antiperovskite Ca3PbO (space group Pm-3m) / PET-OMAD-S (machine-learned potential) (remark: without LO-TO splitting) / highest phonon wavenumber at q = 0 (without LO–TO splitting) 280 cm⁻¹